Simulation summary

Formula  Case  Method  Remark  0/-1 CTL referenced to the VBM of amorphous In2O3 [eV]  Energy from the 0/-1 transition level up to the amorphous In2O3 CBM [eV]  0/-1 CTL referenced to the VBM of amorphous HfO2 [eV]  Energy from the 0/-1 transition level up to the amorphous HfO2 CBM [eV]
indium substituting for hafnium near the interface of amorphous HfO2 on amorphous In2O3  1.3 Å from interface 1 in a-HfO2, coordinated by 6 O  HSE06  one site in one model; a metastable level; not converged with the cell's size; this method missed its lab check  1.13  0.91  1.42  4.14